| crystal | symmetry | system | method | work function φ [eV] |
|---|---|---|---|---|
| trigonal LaAl2Ge2 | P-3m1 | (10-11)-oriented surface, top layer Al, then Ge | DFT-r2SCAN | 3.3 |
| SrAu2Al3 | C2/m | (001) surface, ending in Al over Al and Au | DFT-r2SCAN | 4.2 |
| triclinic V7S8 | P-1 | (-221)-oriented surface, top layer V7S8, then V7S8 | DFT-r2SCAN | 4.7 |
| tetragonal SrMnRuAs2 | I-4m2 | (101)-oriented surface, top layer As, then Ru | DFT-r2SCAN | 4.3 |
| hexagonal Ti6SiAs2 | P-62m | (10-10)-oriented surface, top layer Ti, then As | DFT-r2SCAN | 3.8 |
| rhombohedral Sc6Mg3O | R-3m | (0001)-oriented surface, top layer half a layer of O, then 3 Sc | DFT-r2SCAN | 3.7 |
| hexagonal Zr5AlSb3 | P63/mcm | (0001)-oriented surface, top layer Zr3Sb3, then Zr2Al | DFT-r2SCAN | 3.7 |
| cubic Zr6Ru7Al16 | Fm-3m | (110)-oriented surface, top layer Zr2Ru3Al8, then 2 Al | DFT-r2SCAN | 4.4 |
| tetragonal Ta4Rh5 | I4/mmm | (100)-oriented surface, top layer half a layer of Ta2Rh, then 2 Rh | DFT-r2SCAN | 4.3 |
| monoclinic Y2Al3Si2 | C2/m | (010)-oriented surface, top layer Y2Al3Si2, then Y2Al3Si2 | DFT-r2SCAN | 3.9 |
| triclinic La4Co3MnO12 | P-1 | (100)-oriented surface, top layer 2 O, then O | DFT-r2SCAN | 5.1 |
| orthorhombic Fe14CoGe | Cmmm | (110)-oriented surface, top layer Fe3Ge, then 4 Fe | DFT-r2SCAN | 4.3 |